First-principles data

1. beta-trisilicon tetranitride, biaxially strained by -1% in the (10-10) plane: PW91 hole effective mass m_h* harmonically averaged over directions 1.008 m_0
2. Hf2SnGeO8 in P2, No. 3: PBEsol (remark: doubtful) hole effective mass m_h* harmonically averaged over directions 3.396 m_0
3. cubic strontium tin oxide in Pm-3m, No. 221, -1% uniaxial deformation along [111]: TPSS hole effective mass m_h* harmonically averaged over directions 0.996 m_0, energy difference ΔE with respect to the unstrained lattice 1.002 meV per atom, applied uniaxial stress (σ > 0 for tension) -2.184 GPa
4. Ge7Si5 in Cm: LDA hole effective mass m_h* harmonically averaged over directions 0.125 m_0
5. PHF2 in P212121, No. 19: r2SCAN+D3(BJ) hole effective mass m_h* harmonically averaged over directions 1.162 m_0
6. Pb2ZrGeN4 in Cm: GLLB-SC hole effective mass m_h* harmonically averaged over directions 0.966 m_0
7. BiAsO4 in I41/a, +2% biaxial strain in the (001) plane, other dimensions held: AM05 hole effective mass m_h* harmonically averaged over directions 1.094 m_0
8. Pb4GeSeTe4 in R3m, No. 160, biaxially strained by +1.6% in the (0001) plane, cell otherwise fixed: PBEsol (remark: doubtful) hole effective mass m_h* harmonically averaged over directions 0.123 m_0
9. PbCaHf2O6 in P4/mmm, No. 123, at 3 GPa: PBEsol (remark: doubtful) hole effective mass m_h* harmonically averaged over directions 0.508 m_0
10. Sc2InN3 in P-3m1, -2% uniaxial strain along [0001]: r2SCAN+D3(BJ) (remark: doubtful) hole effective mass m_h* harmonically averaged over directions 0.584 m_0
11. Sc4Al3N7 in R-3m, No. 166, biaxially strained by -2% in the (0001) plane: r2SCAN hole effective mass m_h* harmonically averaged over directions 0.493 m_0, energy difference ΔE with respect to the unstrained lattice 15.43 meV per atom, half-trace of the in-plane stress tensor (compression negative) -12.33 GPa
12. thorium titanate (ThTi2O6) in C2/c, No. 15: r2SCAN+rVV10 hole effective mass m_h* harmonically averaged over directions 2.351 m_0
13. In3GaSe2S2 in R3m, No. 160: PBE+D3(BJ) hole effective mass m_h* harmonically averaged over directions 0.219 m_0
14. calcium titanium oxide (CaTiO3) in P4mm, No. 99: GLLB-SC (remark: doubtful) hole effective mass m_h* harmonically averaged over directions 1.596 m_0
15. Sc2In2GaN5 in R3m, No. 160, +3% uniaxial deformation along [0001]: PBEsol hole effective mass m_h* harmonically averaged over directions 0.452 m_0, energy difference ΔE with respect to the unstrained lattice 11.21 meV per atom, applied uniaxial stress (σ > 0 for tension) 10.60 GPa
16. silicon dioxide (SiO2) in P6422, No. 181: MS2 (remark: doubtful) hole effective mass m_h* harmonically averaged over directions 2.837 m_0
17. ZrTi3O8 in P2, +0.8% uniaxial strain along [001]: r2SCAN hole effective mass m_h* harmonically averaged over directions 2.167 m_0, energy difference ΔE with respect to the unstrained lattice 0.547 meV per atom, applied uniaxial stress (σ > 0 for tension) 2.039 GPa
18. tungsten sulfide selenide (WSeS) in P-6m2, No. 187, biaxially strained by -1.2% in the (0001) plane: GFN1-xTB (tight binding) hole effective mass m_h* harmonically averaged over directions 0.770 m_0, energy difference ΔE with respect to the unstrained lattice 3.655 meV per atom, half-trace of the in-plane stress tensor (compression negative) -2.781 GPa
19. CdZn5O6 in P3m1, -0.5% biaxial strain in the (0001) plane: PBE (remark: doubtful: the gap is so narrow that the bands may be inverted) hole effective mass m_h* harmonically averaged over directions 0.295 m_0
20. CaSrSn2O6 in P4/mmm, No. 123, at 6 GPa: PBEsol (remark: doubtful) hole effective mass m_h* harmonically averaged over directions 0.943 m_0
21. SnPbSiO6 in P2: PBE (remark: doubtful) hole effective mass m_h* harmonically averaged over directions 5.069 m_0
22. Sb2SiWO8 in Pm, No. 6: rev-vdW-DF2 hole effective mass m_h* harmonically averaged over directions 1.630 m_0
23. LiLaSb2O7 in I-4m2, No. 119: LDA (remark: doubtful: the gap is so narrow that the bands may be inverted) hole effective mass m_h* harmonically averaged over directions 4.671 m_0
24. Na2Pb6BiSbO12 in R-3, No. 148: PBE+D3 hole effective mass m_h* harmonically averaged over directions 1.139 m_0